Computed values

1. reaction Ru(acac)3* → Ru(acac)2* + acac* on Ru(10-15) predosed with 4.1 CH3 per nm², 1.69 nm² cell, acac: acetylacetonate: harmonic transition-state theory on optB88-vdW//rev-vdW-DF2 (remark: the same calculation in rev-vdW-DF2 missed its lab check on clean surfaces' barriers; may be too fast, as any rise to the separated fragments isn't counted) lg(k_fwd/s⁻¹) at 200 °C 9.6, lg(k_fwd/s⁻¹) at 300 °C 10.0, lg(k_fwd/s⁻¹) at 400 °C 10.3
2. reaction Ru(dmbd)(CO)2* → Ru(dmbd)(CO)* + CO* on Al/Ru-terminated RuAl(110), dmbd: 2,3-dimethylbutadiene: harmonic transition-state theory on r²SCAN+rVV10//rev-vdW-DF2 (remark: the same calculation in rev-vdW-DF2 missed its lab check on barriers; the slab's lower magnetic state isn't used) lg(k_fwd/s⁻¹) at 200 °C 10.1, lg(k_fwd/s⁻¹) at 300 °C 10.7, lg(k_fwd/s⁻¹) at 400 °C 11.1, log10 of the reverse rate constant in s⁻¹ at 300 °C, per site at unit coverages 7.1
3. bond scission step RhF4* → RhF3* + F* on the Al/Rh-terminated (110) facet of RhAl at an initial coverage of 7.9 C* per nm², 1.01 nm² cell: harmonic transition-state theory on optB88-vdW//rev-vdW-DF2 (remark: the same calculation in rev-vdW-DF2 missed its lab check on clean surfaces' barriers; the surface itself rearranges; the layer rearranges into a lower form than its reference; the layer has a lower arrangement that the search missed; counts from the reactant's rearranged layer; may include a further rebuilding of the surface; the layer is metastable; no saddle was found on the path; further bonds break past the saddle) lg(k_fwd/s⁻¹) at 200 °C 13.0, lg(k_fwd/s⁻¹) at 300 °C 13.1, lg(k_fwd/s⁻¹) at 400 °C 13.1
4. Langmuir–Hinshelwood step Rh(CH2CHCH2)(CO)2* + H* → Rh(CO)2* + CH3CHCH2* on the (111) surface of Rh precovered with 9.9 H per nm², 1.01 nm² cell: harmonic transition-state theory on RPBE//rev-vdW-DF2 (remark: the saddle has no imaginary mode on a rigid slab; the barrier may be too low, as DFT didn't follow the whole path; DFT didn't follow the whole path; the saddle is mainly another motion than the bond's breaking; may be too fast, as any rise to the separated fragments isn't counted) lg(kf/s⁻¹) at 200 °C, site-normalised, unit coverages -3.1, lg(kf/s⁻¹) at 300 °C, site-normalised, unit coverages -0.1, lg(kf/s⁻¹) at 400 °C, site-normalised, unit coverages 2.0
5. surface reaction TiF4* → TiF3* + F* on aluminum-terminated Al3Ti(110) precovered with 7.1 CH3/nm², 1.4 nm² cell: harmonic transition-state theory on rev-vdW-DF2 (remark: this method missed its lab check on clean surfaces' barriers; the surface itself rearranges; the layer rearranges into a lower form than its reference; an adsorbed state may be short-lived; the layer has a lower arrangement that the search missed; counts from the reactant's rearranged layer; the top may be too high, as its layer is in a higher form than the reactant's; the search may have missed a lower arrangement of the layer; the layer is metastable; may be too fast, as any rise to the separated fragments isn't counted) lg(k_fwd/s⁻¹) at 200 °C 0.0, lg(k_fwd/s⁻¹) at 300 °C 2.2, lg(k_fwd/s⁻¹) at 400 °C 3.7
6. surface reaction cyclo[CH(SiH3)CHCHCHCH](ads) → Cp(ads) + SiH3(ads) on Si-terminated HfSi(210) (b < c < a setting): harmonic transition-state theory on r²SCAN+rVV10//rev-vdW-DF2 (remark: the same calculation in rev-vdW-DF2 missed its lab check on barriers) lg(k_fwd/s⁻¹) at 200 °C 8.9, lg(k_fwd/s⁻¹) at 300 °C 9.7, lg(k_fwd/s⁻¹) at 400 °C 10.2, log10 of the reverse rate constant in s⁻¹ at 300 °C, per site at unit coverages 4.0, log10 of the reaction probability per gas-surface collision at 300 °C 0.0
7. Si3H8* + Cl* → SiH3SiH2SiH2* + HCl* on Si-terminated CoSi2(111) with a Cl precoverage of 9.0 per nm², 1.12 nm² cell: harmonic transition-state theory on RPBE//rev-vdW-DF2 (remark: the surface itself rearranges; the layer rearranges into a higher form than its reference, and a lower one may exist; the barrier may be too high, as the path starts above the reactants' lowest state; may include a further rebuilding of the surface; a lower path may have been missed; only an estimate, as no saddle converged) lg(kf/s⁻¹) at 200 °C, site-normalised, unit coverages -37.8, lg(kf/s⁻¹) at 300 °C, site-normalised, unit coverages -29.2, lg(kf/s⁻¹) at 400 °C, site-normalised, unit coverages -23.2, log10 of the reverse rate constant in s⁻¹ at 300 °C, per site at unit coverages -18.0
8. reaction Al(N(CH3)2)2(hfac)* → Al(N(CH3)2)2* + hfac* on Al/Cu-terminated η2-CuAl(001) (axes b < c < a), hfac: hexafluoroacetylacetonate: harmonic transition-state theory on optB88-vdW//rev-vdW-DF2 (remark: the same calculation in rev-vdW-DF2 missed its lab check on barriers; the barrier may be too low, as DFT didn't follow the whole path) lg(k_fwd/s⁻¹) at 200 °C 3.9, lg(k_fwd/s⁻¹) at 300 °C 5.4, lg(k_fwd/s⁻¹) at 400 °C 6.5, log10 of the reverse rate constant in s⁻¹ at 300 °C, per site at unit coverages 7.2, log10 of the reaction probability per gas-surface collision at 300 °C 0.0
9. reaction AlH3(N(CH3)3)* → AlH3* + N(CH3)3* on Al-terminated γ-TiAl(110) precovered with 6.6 I per nm², 1.37 nm² cell: harmonic transition-state theory on optB88-vdW//rev-vdW-DF2 (remark: the same calculation in rev-vdW-DF2 missed its lab check on clean surfaces' barriers; the layer rearranges into a higher form than its reference, and a lower one may exist; it may split as it lands; the surface itself rearranges; may include a further rebuilding of the surface; no saddle, and the path may rise further; may be too fast, as any rise to the separated fragments isn't counted) lg(k_fwd/s⁻¹) at 200 °C 3.6, lg(k_fwd/s⁻¹) at 300 °C 5.5, lg(k_fwd/s⁻¹) at 400 °C 6.8
10. Langmuir–Hinshelwood step BH3* + I* → BH2* + HI* on the (321) surface of Mo precovered with 6.3 I per nm², 1.11 nm² cell: harmonic transition-state theory on optB88-vdW//rev-vdW-DF2 (remark: the same calculation in rev-vdW-DF2 missed its lab check on clean surfaces' barriers; the barrier may be too high, as the path starts above the reactants' lowest state; the layer rearranges into a higher form than its reference, and a lower one may exist) lg(kf/s⁻¹) at 200 °C, site-normalised, unit coverages -9.8, lg(kf/s⁻¹) at 300 °C, site-normalised, unit coverages -5.7, lg(kf/s⁻¹) at 400 °C, site-normalised, unit coverages -2.8
11. dissociation of H from adsorbed BH2OC(CF3)(CHC(CF3)(O)), leaving BHOC(CF3)(CHC(CF3)(O))* with H* also adsorbed, at Ir(211): harmonic transition-state theory on RPBE//rev-vdW-DF2 (remark: a bond is so stretched that an adsorbate may be little more than its pieces; a lower, chelated state may have been missed; the barrier may be far too high, as the path may not begin at the reactant's lowest pose) lg(k_fwd/s⁻¹) at 200 °C 3.7, lg(k_fwd/s⁻¹) at 300 °C 5.2, lg(k_fwd/s⁻¹) at 400 °C 6.3
12. Si3H8* + Cl* → SiH3SiH2SiH2* + HCl* on Si-terminated Mo3Si(110) with a Cl precoverage of 8.9 per nm², 1.35 nm² cell: harmonic transition-state theory on RPBE//rev-vdW-DF2 (remark: the layer rearranges into a higher form than its reference, and a lower one may exist; the barrier may be too high, as the path starts above the reactants' lowest state) lg(kf/s⁻¹) at 200 °C, site-normalised, unit coverages -41.8, lg(kf/s⁻¹) at 300 °C, site-normalised, unit coverages -32.8, lg(kf/s⁻¹) at 400 °C, site-normalised, unit coverages -26.5
13. Cl-transfer step from adsorbed AlHCl2 to the Co(0001) surface, AlHCl2* → AlHCl* + Cl*: harmonic transition-state theory on RPBE//rev-vdW-DF2 (remark: a bond is so stretched that an adsorbate may be little more than its pieces; the saddle has no imaginary mode on a rigid slab) lg(k_fwd/s⁻¹) at 200 °C 11.9, lg(k_fwd/s⁻¹) at 300 °C 12.0, lg(k_fwd/s⁻¹) at 400 °C 12.0
14. splitting of surface-bound SiH2Cl2 into surface-bound SiHCl2 and H on the Co/Si-terminated (100) face of CoSi already carrying 13.7 adsorbed silicon atoms per square nanometer, 1.17 nm² cell: harmonic transition-state theory on RPBE//rev-vdW-DF2 (remark: the reactant is unbound in this method, so this means little) lg(k_fwd/s⁻¹) at 200 °C 6.5, lg(k_fwd/s⁻¹) at 300 °C 7.5, lg(k_fwd/s⁻¹) at 400 °C 8.2
15. the reaction HfNCl* + H* → HfN* + HCl* on Hf/N-terminated HfN(100): harmonic transition-state theory on rev-vdW-DF2 (remark: this method missed its lab check on barriers; freeing the products takes more than this barrier; the path's real top is probably higher; only an estimate, as no saddle converged; a reactant or product has no intact minimum) lg(kf/s⁻¹) at 200 °C, site-normalised, unit coverages -17.0, lg(kf/s⁻¹) at 300 °C, site-normalised, unit coverages -11.5, lg(kf/s⁻¹) at 400 °C, site-normalised, unit coverages -7.7
16. dissociation of adsorbed Ni(CO)4 into adsorbed Ni(CO)3 and CO on Si-terminated NiSi2(111) with 5.2 preadsorbed I atoms per nm², 1.15 nm² cell: harmonic transition-state theory on optB88-vdW//rev-vdW-DF2 (remark: the same calculation in rev-vdW-DF2 missed its lab check on clean surfaces' barriers; only an estimate, as no saddle converged; may be too fast, as any rise to the separated fragments isn't counted) lg(k_fwd/s⁻¹) at 200 °C -0.5, lg(k_fwd/s⁻¹) at 300 °C 1.3, lg(k_fwd/s⁻¹) at 400 °C 2.6, log₁₀ of the reaction probability per gas-surface collision at 300 °C, without blocking by the layer -10.8
17. reaction TiCpCl3* → Ti(cyclo[CCHCHCHCH])Cl3* + H* on Si-terminated C54-TiSi2(111) precovered with 3.3 (Cp) per nm², 1.82 nm² cell: harmonic transition-state theory on RPBE//rev-vdW-DF2 (remark: a lower path may have been missed; may be too fast, as any rise to the separated fragments isn't counted; the reactant is unbound in this method, so this means little) lg(k_fwd/s⁻¹) at 200 °C -13.8, lg(k_fwd/s⁻¹) at 300 °C -9.4, lg(k_fwd/s⁻¹) at 400 °C -6.2
18. CHCHCHCHCH(ads) → CHCHCH(ads) + C2H2(ads) on NiAl(100) with Al termination: harmonic transition-state theory on optB88-vdW//rev-vdW-DF2 (remark: the same calculation in rev-vdW-DF2 missed its lab check on barriers) lg(k_fwd/s⁻¹) at 200 °C 6.7, lg(k_fwd/s⁻¹) at 300 °C 7.9, lg(k_fwd/s⁻¹) at 400 °C 8.8, log10 of the reverse rate constant in s⁻¹ at 300 °C, per site at unit coverages -0.5
19. the reaction NiCl2* + SiI3* → NiCl* + SiClI3* on Ni/Si-terminated NiSi(010) (axes b < a < c): harmonic transition-state theory on optB88-vdW//rev-vdW-DF2 (remark: the same calculation in rev-vdW-DF2 missed its lab check on barriers; an adsorbate has partly split; a reactant or product has no intact minimum; further bonds break past the saddle) lg(kf/s⁻¹) at 200 °C, site-normalised, unit coverages 10.2, lg(kf/s⁻¹) at 300 °C, site-normalised, unit coverages 10.6, lg(kf/s⁻¹) at 400 °C, site-normalised, unit coverages 10.9
20. reaction Al(CH3)3I* + Cu* → Al(CH3)2I* + Cu(CH3)* on Cu(111): harmonic transition-state theory on RPBE//rev-vdW-DF2 (remark: an adsorbate has partly split; the path may rise further; only an estimate, as no saddle converged) lg(kf/s⁻¹) at 200 °C, site-normalised, unit coverages 5.4, lg(kf/s⁻¹) at 300 °C, site-normalised, unit coverages 6.3, lg(kf/s⁻¹) at 400 °C, site-normalised, unit coverages 6.9
21. the reaction Zr(C2H5)CpCl2* → ZrCpCl2* + C2H5* on Al-terminated D023-ZrAl3(110): harmonic transition-state theory on RPBE//rev-vdW-DF2 (remark: a bond is so stretched that an adsorbate may be little more than its pieces) lg(k_fwd/s⁻¹) at 200 °C 12.9, lg(k_fwd/s⁻¹) at 300 °C 12.9, lg(k_fwd/s⁻¹) at 400 °C 12.8
22. dissociation of adsorbed NO into adsorbed N and O on Al-terminated Ni2Al3(10-11): harmonic transition-state theory on optB88-vdW//rev-vdW-DF2 (remark: the same calculation in rev-vdW-DF2 missed its lab check on barriers) lg(k_fwd/s⁻¹) at 200 °C 13.0, lg(k_fwd/s⁻¹) at 300 °C 13.1, lg(k_fwd/s⁻¹) at 400 °C 13.1, log10 of the reverse rate constant in s⁻¹ at 300 °C, per site at unit coverages -18.1
23. MoO2Br* dissociation to MoO2* and Br* on Mo/Si-terminated t-MoSi2(110): harmonic transition-state theory on optB88-vdW//rev-vdW-DF2 (remark: the same calculation in rev-vdW-DF2 missed its lab check on barriers; no saddle, and the path may rise further) lg(k_fwd/s⁻¹) at 200 °C 10.8, lg(k_fwd/s⁻¹) at 300 °C 11.1, lg(k_fwd/s⁻¹) at 400 °C 11.2, log10 of the reverse rate constant in s⁻¹ at 300 °C, per site at unit coverages 11.2
24. dissociation of adsorbed Al(CH3)2Cl into adsorbed Al(CH3)Cl and CH3 on the Al/Co-terminated CoAl(110) surface bearing 6.6 Cl atoms per nm², 0.91 nm² cell: harmonic transition-state theory on optB88-vdW//rev-vdW-DF2 (remark: the same calculation in rev-vdW-DF2 missed its lab check on clean surfaces' barriers; an adsorbed state may be short-lived; the program warned about an electronic state; the layer rearranges into a higher form than its reference, and a lower one may exist; may be too fast, as any rise to the separated fragments isn't counted) lg(k_fwd/s⁻¹) at 200 °C 9.4, lg(k_fwd/s⁻¹) at 300 °C 9.9, lg(k_fwd/s⁻¹) at 400 °C 10.2